[rMS-RPBEl] NiAgAu2In2 in P3m1: density of states within about 0.2 eV of the Fermi level = 0.293 states/eV per atom